| formula | symmetry | case | method | energy relative to the unstrained cell [meV/atom] | mean in-plane stress, positive in tension [GPa] |
|---|---|---|---|---|---|
| ZnCd2STe2 | Imm2, No. 44 | (001) plane strained biaxially by +2% | LDA | 3.447 | 1.038 |